According to transition-state theory with Eckart tunneling on PBE0-D3(BJ)//ωB97X-D3(BJ), the homogeneous gas-phase protolytic reaction between Sn(CH3)3(NH2) and NH3 producing Sn(CH3)2(NH2)2 and CH4 (remark: the same calculation in ωB97M-V missed its lab check on rates) has a log10 of the rate constant in cm³ molecule⁻¹ s⁻¹ (100 °C, high-pressure limit) of -34.8, a log10 of the rate constant in cm³ molecule⁻¹ s⁻¹ (200 °C, high-pressure limit) of -30.4, a log10 of the rate constant in cm³ molecule⁻¹ s⁻¹ (300 °C, high-pressure limit) of -27.4 and a log10 of the rate constant in cm³ molecule⁻¹ s⁻¹ (400 °C, high-pressure limit) of -25.3. According to transition-state theory with Eckart tunneling on PBE0-D3(BJ)//ωB97X-D3(BJ), the homogeneous gas-phase protolytic reaction between SiH2IN(CH3)2 and HI producing SiHI2N(CH3)2 and H2 (remark: the same calculation in ωB97M-V missed its lab check on rates) has a log10 of the rate constant in cm³ molecule⁻¹ s⁻¹ (100 °C, high-pressure limit) of -29.0, a log10 of the rate constant in cm³ molecule⁻¹ s⁻¹ (200 °C, high-pressure limit) of -25.6, a log10 of the rate constant in cm³ molecule⁻¹ s⁻¹ (300 °C, high-pressure limit) of -23.3 and a log10 of the rate constant in cm³ molecule⁻¹ s⁻¹ (400 °C, high-pressure limit) of -21.7. According to transition-state theory with Eckart tunneling on CCSD(T)//ωB97X-D3(BJ), the vapor-phase conversion of Al(CH3)2Cl to Al(N(CH3)2)(CH3)Cl by protonolysis with HN(CH3)2 (byproduct CH4) (remark: the same calculation in ωB97M-V missed its lab check on rates) has a log10 of the rate constant in cm³ molecule⁻¹ s⁻¹ (100 °C, high-pressure limit) of -16.3, a log10 of the rate constant in cm³ molecule⁻¹ s⁻¹ (200 °C, high-pressure limit) of -16.0, a log10 of the rate constant in cm³ molecule⁻¹ s⁻¹ (300 °C, high-pressure limit) of -15.7 and a log10 of the rate constant in cm³ molecule⁻¹ s⁻¹ (400 °C, high-pressure limit) of -15.5. According to transition-state theory with Eckart tunneling on ωB97M-V//ωB97X-D3(BJ) (ωB97X-V for some structures), the gas-phase reaction Mo(MeCp)(CO)2(NO) + Si(NH2)4 → Mo(NHSi(NH2)3)(CO)2(NO) + MeCpH (second reactant: a molecular model of an amino group; surface modeled: silicon nitride; MeCpH: 1-methylcyclopentadiene) (remark: not checked against measurements; another of the model's groups binds in the highest saddle, which may lie too low) has a log10 of the rate constant in cm³ molecule⁻¹ s⁻¹ (100 °C, high-pressure limit) of -31.2, a log10 of the rate constant in cm³ molecule⁻¹ s⁻¹ (200 °C, high-pressure limit) of -28.0, a log10 of the rate constant in cm³ molecule⁻¹ s⁻¹ (300 °C, high-pressure limit) of -25.9 and a log10 of the rate constant in cm³ molecule⁻¹ s⁻¹ (400 °C, high-pressure limit) of -24.5. According to transition-state theory with Eckart tunneling on ωB97M-V//ωB97X-D3(BJ), the abstraction reaction AlH(CH3)2 + Br → AlH(CH2)(CH3) + HBr in the gas phase (remark: the pair may be trapped as a complex) has a log10 of the rate constant in cm³ molecule⁻¹ s⁻¹ (100 °C, high-pressure limit) of -16.7, a log10 of the rate constant in cm³ molecule⁻¹ s⁻¹ (200 °C, high-pressure limit) of -15.5, a log10 of the rate constant in cm³ molecule⁻¹ s⁻¹ (300 °C, high-pressure limit) of -14.6 and a log10 of the rate constant in cm³ molecule⁻¹ s⁻¹ (400 °C, high-pressure limit) of -13.9. According to transition-state theory with Eckart tunneling on ωB97M-V//ωB97X-D3(BJ), the gas-phase protolysis PtClF(CO)2 + HF → PtF2(CO)2 + HCl (remark: this method missed its lab check on rates) has a log10 of the rate constant in cm³ molecule⁻¹ s⁻¹ (100 °C, high-pressure limit) of -25.1, a log10 of the rate constant in cm³ molecule⁻¹ s⁻¹ (200 °C, high-pressure limit) of -22.6, a log10 of the rate constant in cm³ molecule⁻¹ s⁻¹ (300 °C, high-pressure limit) of -21.0 and a log10 of the rate constant in cm³ molecule⁻¹ s⁻¹ (400 °C, high-pressure limit) of -19.8. According to transition-state theory with Eckart tunneling on r2SCAN-D4//ωB97X-D3(BJ), the gas-phase reaction between Al(N(CH3)2)3 and Si2H6 that forms AlH(N(CH3)2)2 and CH3N(CH3)SiH2SiH3 (remark: not checked against measurements) has a log10 of the rate constant in cm³ molecule⁻¹ s⁻¹ (100 °C, high-pressure limit) of -17.5, a log10 of the rate constant in cm³ molecule⁻¹ s⁻¹ (200 °C, high-pressure limit) of -17.0, a log10 of the rate constant in cm³ molecule⁻¹ s⁻¹ (300 °C, high-pressure limit) of -16.6 and a log10 of the rate constant in cm³ molecule⁻¹ s⁻¹ (400 °C, high-pressure limit) of -16.3. At the transition-state theory with Eckart tunneling on r2SCAN-D4//ωB97X-D3(BJ) level, the vapor-phase protonolysis Rh(C5H4Et)(CO)2 + N2H4 → Rh(NH2NH)(CO)2 + C5H5Et (EtCpH: 1-ethylcyclopentadiene) (remark: the same calculation in ωB97M-V missed its lab check on rates) shows a log10 of the rate constant in cm³ molecule⁻¹ s⁻¹ (100 °C, high-pressure limit) of -27.6, a log10 of the rate constant in cm³ molecule⁻¹ s⁻¹ (200 °C, high-pressure limit) of -24.9, a log10 of the rate constant in cm³ molecule⁻¹ s⁻¹ (300 °C, high-pressure limit) of -23.1 and a log10 of the rate constant in cm³ molecule⁻¹ s⁻¹ (400 °C, high-pressure limit) of -21.8. At the transition-state theory with Eckart tunneling on PW6B95-D3(BJ)//ωB97X-D3(BJ) level, the gas-phase ligand exchange SiCl(CH3)3 + SiCl(CH3)3 → SiCl2(CH3)2 + Si(CH3)4 (remark: not checked against measurements; one step's saddle wasn't found in DFT) shows a log10 of the rate constant in cm³ molecule⁻¹ s⁻¹ (100 °C, high-pressure limit) of -46.8, a log10 of the rate constant in cm³ molecule⁻¹ s⁻¹ (200 °C, high-pressure limit) of -40.2, a log10 of the rate constant in cm³ molecule⁻¹ s⁻¹ (300 °C, high-pressure limit) of -35.9 and a log10 of the rate constant in cm³ molecule⁻¹ s⁻¹ (400 °C, high-pressure limit) of -32.8. According to transition-state theory with Eckart tunneling on PBE0-D3(BJ)//ωB97X-D3(BJ), the gas-phase reaction HfCpCl3 + Si(NH2)(OSiH3)3 → Hf(NHSi(OSiH3)3)CpCl2 + HCl (second reactant: a molecular model of an amino group on oxide; surface modeled: silicon oxynitride) (remark: not checked against measurements; another of the model's groups binds in the highest saddle, which may lie too low) has a log10 of the rate constant in cm³ molecule⁻¹ s⁻¹ (100 °C, high-pressure limit) of -23.8, a log10 of the rate constant in cm³ molecule⁻¹ s⁻¹ (200 °C, high-pressure limit) of -22.8, a log10 of the rate constant in cm³ molecule⁻¹ s⁻¹ (300 °C, high-pressure limit) of -22.1 and a log10 of the rate constant in cm³ molecule⁻¹ s⁻¹ (400 °C, high-pressure limit) of -21.5. At the transition-state theory with Eckart tunneling on ωB97M-V//ωB97X-D3(BJ) level, the gas-phase oxidative addition of H2S to the acetylacetonate complex Rh(C2H4)(acac), yielding RhH(C2H4)(acac)(SH) (acac: acetylacetonate) (remark: this method missed its lab check on rates; in ωB97M-V at 300 °C it's limited by collisions, so only an upper bound; overstated, as the saddle lies below the reactants; may be far slower at low pressure) shows a log10 of the rate constant in cm³ molecule⁻¹ s⁻¹ (100 °C, high-pressure limit) of -9.4, a log10 of the rate constant in cm³ molecule⁻¹ s⁻¹ (200 °C, high-pressure limit) of -9.3, a log10 of the rate constant in cm³ molecule⁻¹ s⁻¹ (300 °C, high-pressure limit) of -9.3 and a log10 of the rate constant in cm³ molecule⁻¹ s⁻¹ (400 °C, high-pressure limit) of -9.3. According to transition-state theory with Eckart tunneling on PBE0-D3(BJ)//ωB97X-D3(BJ), the homogeneous gas-phase protolytic reaction between W(CH3O)F5 and CH3OH producing W(CH3O)2F4 and HF (remark: the same calculation in ωB97M-V missed its lab check on rates) has a log10 of the rate constant in cm³ molecule⁻¹ s⁻¹ (100 °C, high-pressure limit) of -23.3, a log10 of the rate constant in cm³ molecule⁻¹ s⁻¹ (200 °C, high-pressure limit) of -21.6, a log10 of the rate constant in cm³ molecule⁻¹ s⁻¹ (300 °C, high-pressure limit) of -20.5 and a log10 of the rate constant in cm³ molecule⁻¹ s⁻¹ (400 °C, high-pressure limit) of -19.7. At the transition-state theory with Eckart tunneling on r2SCAN-D4//ωB97X-D3(BJ) level, the gas-phase abstraction Ir(acac)3 + H → Ir(CH3C(O)CHC(CH2)O)(acac)2 + H2 (acac: acetylacetonate) (remark: not checked against measurements) shows a log10 of the rate constant in cm³ molecule⁻¹ s⁻¹ (100 °C, high-pressure limit) of -10.2, a log10 of the rate constant in cm³ molecule⁻¹ s⁻¹ (200 °C, high-pressure limit) of -10.2, a log10 of the rate constant in cm³ molecule⁻¹ s⁻¹ (300 °C, high-pressure limit) of -10.1 and a log10 of the rate constant in cm³ molecule⁻¹ s⁻¹ (400 °C, high-pressure limit) of -10.0. According to transition-state theory with Eckart tunneling on ωB97M-V//ωB97X-D3(BJ), the homogeneous gas reaction in which MoH(O)2Cl and SiH4 swap ligands to yield MoH2(O)2 and SiH3Cl (remark: not checked against measurements) has a log10 of the rate constant in cm³ molecule⁻¹ s⁻¹ (100 °C, high-pressure limit) of -25.6, a log10 of the rate constant in cm³ molecule⁻¹ s⁻¹ (200 °C, high-pressure limit) of -23.0, a log10 of the rate constant in cm³ molecule⁻¹ s⁻¹ (300 °C, high-pressure limit) of -21.3 and a log10 of the rate constant in cm³ molecule⁻¹ s⁻¹ (400 °C, high-pressure limit) of -20.0. At the transition-state theory with Eckart tunneling on PBE0-D3(BJ)//ωB97X-D3(BJ) level, the vapor-phase conversion of ZrF4 to Zr(N(CH3)2)F3 by protonolysis with HN(CH3)2 (byproduct HF) (remark: the same calculation in ωB97M-V missed its lab check on rates) shows a log10 of the rate constant in cm³ molecule⁻¹ s⁻¹ (100 °C, high-pressure limit) of -23.9, a log10 of the rate constant in cm³ molecule⁻¹ s⁻¹ (200 °C, high-pressure limit) of -21.5, a log10 of the rate constant in cm³ molecule⁻¹ s⁻¹ (300 °C, high-pressure limit) of -20.0 and a log10 of the rate constant in cm³ molecule⁻¹ s⁻¹ (400 °C, high-pressure limit) of -18.9. According to transition-state theory with Eckart tunneling on ωB97M-V//ωB97X-D3(BJ), the gas-phase protolysis Ta(CH3O)3(NH2)2 + NH3 → Ta(CH3O)2(NH2)3 + CH3OH (remark: this method missed its lab check on rates) has a log10 of the rate constant in cm³ molecule⁻¹ s⁻¹ (100 °C, high-pressure limit) of -19.5, a log10 of the rate constant in cm³ molecule⁻¹ s⁻¹ (200 °C, high-pressure limit) of -18.2, a log10 of the rate constant in cm³ molecule⁻¹ s⁻¹ (300 °C, high-pressure limit) of -17.3 and a log10 of the rate constant in cm³ molecule⁻¹ s⁻¹ (400 °C, high-pressure limit) of -16.6. At the transition-state theory with Eckart tunneling on PBE0-D3(BJ)//ωB97X-D3(BJ) level, the gas-phase reaction Ru(acac)2(CO) + SiH3OH → RuH(OSiH3)(acac)2(CO) (second reactant: a molecular model of a lone silanol, in its smallest model; surface modeled: silica; acac: acetylacetonate) (remark: not checked against measurements) shows a log10 of the rate constant in cm³ molecule⁻¹ s⁻¹ (100 °C, high-pressure limit) of -32.5, a log10 of the rate constant in cm³ molecule⁻¹ s⁻¹ (200 °C, high-pressure limit) of -28.9, a log10 of the rate constant in cm³ molecule⁻¹ s⁻¹ (300 °C, high-pressure limit) of -26.5 and a log10 of the rate constant in cm³ molecule⁻¹ s⁻¹ (400 °C, high-pressure limit) of -24.8. At the transition-state theory with Eckart tunneling on ωB97M-V//ωB97X-D3(BJ) level, the gas-phase abstraction Si(CH3)3(N(CH3)2) + O → Si(CH3)3(N(CH2)(CH3)) + OH (remark: overstated, as the saddle lies below the reactants) shows a log10 of the rate constant in cm³ molecule⁻¹ s⁻¹ (100 °C, high-pressure limit) of -11.3, a log10 of the rate constant in cm³ molecule⁻¹ s⁻¹ (200 °C, high-pressure limit) of -11.4, a log10 of the rate constant in cm³ molecule⁻¹ s⁻¹ (300 °C, high-pressure limit) of -11.5 and a log10 of the rate constant in cm³ molecule⁻¹ s⁻¹ (400 °C, high-pressure limit) of -11.5. At the transition-state theory with Eckart tunneling on ωB97M-V//ωB97X-D3(BJ) level, the homogeneous gas-phase protolytic reaction between GaF2I and HI producing GaFI2 and HF (remark: this method missed its lab check on rates; overstated, as the saddle lies below the reactants) shows a log10 of the rate constant in cm³ molecule⁻¹ s⁻¹ (100 °C, high-pressure limit) of -11.7, a log10 of the rate constant in cm³ molecule⁻¹ s⁻¹ (200 °C, high-pressure limit) of -12.0, a log10 of the rate constant in cm³ molecule⁻¹ s⁻¹ (300 °C, high-pressure limit) of -12.1 and a log10 of the rate constant in cm³ molecule⁻¹ s⁻¹ (400 °C, high-pressure limit) of -12.2. At the transition-state theory with Eckart tunneling on ωB97M-V//ωB97X-D3(BJ) level, the gas-phase protolysis InCp + HBr → InBr + CpH (remark: this method missed its lab check on rates) shows a log10 of the rate constant in cm³ molecule⁻¹ s⁻¹ (100 °C, high-pressure limit) of -18.3, a log10 of the rate constant in cm³ molecule⁻¹ s⁻¹ (200 °C, high-pressure limit) of -17.2, a log10 of the rate constant in cm³ molecule⁻¹ s⁻¹ (300 °C, high-pressure limit) of -16.4 and a log10 of the rate constant in cm³ molecule⁻¹ s⁻¹ (400 °C, high-pressure limit) of -15.8. At the transition-state theory with Eckart tunneling on r2SCAN-D4//ωB97X-D3(BJ) level, the homogeneous gas-phase protolytic reaction between CrO2Cl2 and CH3OH producing CrO2(CH3O)Cl and HCl (remark: the same calculation in ωB97M-V missed its lab check on rates) shows a log10 of the rate constant in cm³ molecule⁻¹ s⁻¹ (100 °C, high-pressure limit) of -20.2, a log10 of the rate constant in cm³ molecule⁻¹ s⁻¹ (200 °C, high-pressure limit) of -18.9, a log10 of the rate constant in cm³ molecule⁻¹ s⁻¹ (300 °C, high-pressure limit) of -18.1 and a log10 of the rate constant in cm³ molecule⁻¹ s⁻¹ (400 °C, high-pressure limit) of -17.4. According to transition-state theory with Eckart tunneling on PBE0-D3(BJ)//ωB97X-D3(BJ), the gas-phase reaction Hf(MeCp)2(CH3)2 + SiF(OH)(OSiH3)2 → Hf(OSiF(OSiH3)2)(MeCp)2(CH3) + CH4 (second reactant: a molecular model of a silanol beside a fluoride; surface modeled: silica) (remark: not checked against measurements; overstated, as the saddle lies below the reactants) has a log10 of the rate constant in cm³ molecule⁻¹ s⁻¹ (100 °C, high-pressure limit) of -18.2, a log10 of the rate constant in cm³ molecule⁻¹ s⁻¹ (200 °C, high-pressure limit) of -18.2, a log10 of the rate constant in cm³ molecule⁻¹ s⁻¹ (300 °C, high-pressure limit) of -18.2 and a log10 of the rate constant in cm³ molecule⁻¹ s⁻¹ (400 °C, high-pressure limit) of -18.1. According to transition-state theory with Eckart tunneling on ωB97M-V//ωB97X-D3(BJ), the gas-phase oxidative addition Rh(EtCp)(CO) + CH4 → RhH(EtCp)(CH3)(CO) (remark: this method missed its lab check on rates; overstated, as the saddle lies below the reactants; may be far slower at low pressure) has a log10 of the rate constant in cm³ molecule⁻¹ s⁻¹ (100 °C, high-pressure limit) of -10.6, a log10 of the rate constant in cm³ molecule⁻¹ s⁻¹ (200 °C, high-pressure limit) of -11.1, a log10 of the rate constant in cm³ molecule⁻¹ s⁻¹ (300 °C, high-pressure limit) of -11.4 and a log10 of the rate constant in cm³ molecule⁻¹ s⁻¹ (400 °C, high-pressure limit) of -11.6. At the transition-state theory with Eckart tunneling on PBE0-D3(BJ)//ωB97X-D3(BJ) level, the gas-phase protolysis Pt(CH3)2(cod) + CH3CH(CH3)OH → Pt(CH3CH(CH3)O)(CH3)(cod) + CH4 (cod: 1,5-cyclooctadiene) (remark: the same calculation in ωB97M-V missed its lab check on rates) shows a log10 of the rate constant in cm³ molecule⁻¹ s⁻¹ (100 °C, high-pressure limit) of -31.9, a log10 of the rate constant in cm³ molecule⁻¹ s⁻¹ (200 °C, high-pressure limit) of -28.7, a log10 of the rate constant in cm³ molecule⁻¹ s⁻¹ (300 °C, high-pressure limit) of -26.6 and a log10 of the rate constant in cm³ molecule⁻¹ s⁻¹ (400 °C, high-pressure limit) of -25.1.